{"formula": "cubic KRbAgRhF6", "sg": "F-43m", "xc": "r2SCAN+D3(BJ)", "maximum phonon frequency at Γ (simulation cell) [1/cm]": 522.9}
{"formula": "hexagonal ZrWS4", "sg": "P-6m2", "xc": "r2SCAN+D3(BJ)", "ρ [g cm⁻³]": 5.632, "avg. NN distance rNN [Å]": 2.487, "lattice constant a [Å]": 3.353, "c-axis length [Å]": 12.22, "mean Zr-site bond distance (CN = 6) [Å]": 2.525}
{"formula": "monoclinic PbCd3Se4", "sg": "Cm", "xc": "HSE06 hybrid DFT", "remark": "without LO-TO splitting", "maximum zone-center phonon frequency (no LO-TO splitting) [1/cm]": 194}
{"formula": "orthorhombic Mg2SbN3", "sg": "Cmc2_1", "case": "using the Mg2AsN3 cell parameters", "xc": "r2SCAN meta-GGA", "avg. NN distance rNN [Å]": 1.944, "mean Sb-site bond distance (CN = 4) [Å]": 1.949}
{"formula": "rhombohedral CaAu4Sb2", "sg": "R-3m", "xc": "PET-OMAD-S (machine-learned potential)", "K0 [GPa]": 65}
{"formula": "monoclinic Cs2BaMg2S4", "sg": "C2/m", "xc": "DFT (PBEsol)", "conduction-band effective mass [m0]": 0.31}
{"formula": "orthorhombic Sr2Ru4Si3Ge", "sg": "Amm2", "xc": "HISS", "electronic density of states near the Fermi level (within about 0.4 eV) [states/eV per atom]": 0.161, "energy relative to the composition-weighted average of SrRu2Ge2 and SrRu2Si2 in their I4/mmm forms [meV/atom]": -4.482}
{"formula": "Na2H2ClF3", "sg": "Pm", "case": "+1.5% biaxial strain in the (001) plane", "xc": "MACE-MPA-0 (machine-learned potential)", "E_strained − E_unstrained [meV/atom]": 0.815, "mean in-plane stress σ∥ (positive = tensile) [GPa]": 0.554}
{"formula": "PtAs2O2", "sg": "R-3m", "case": "at 3 GPa", "xc": "rVV10", "softest optical mode frequency at q = 0 (negative if unstable) [1/cm]": 19.31}
{"formula": "orthorhombic VPt5", "sg": "Cmmm", "xc": "SevenNet-0 (machine-learned potential)", "softest optical mode frequency at q = 0 (negative if unstable) [1/cm]": 58.17}
{"formula": "orthorhombic CaMgPd2O6", "sg": "Amm2", "xc": "DFT (PBEsol)", "calculated minimum direct energy gap [eV]": 1.145}
{"formula": "NiCu2", "sg": "P-3m1", "xc": "r2SCAN+rVV10", "electronic density of states near the Fermi level (within about 0.2 eV) [states/eV per atom]": 0.568, "mean Fermi velocity ⟨vF⟩ [10⁵ m/s]": 4.965, "intraband plasma frequency ωp (isotropic average) [eV]": 6.180, "bare in-plane plasma frequency ωp,ab [eV]": 6.326, "ωp ∥ c [eV]": 5.878, "directionally averaged resistivity–mean free path product [10⁻¹⁶ Ω m²]": 7.104}